LaMnF₆ [P1̄]
functional: HSE06 hybrid DFT
E_f: -3.52 eV per atom

SnGe [P2₁/m], (101̄) slab
functional: r2SCAN meta-GGA
E_surf: 0.85 J/m^2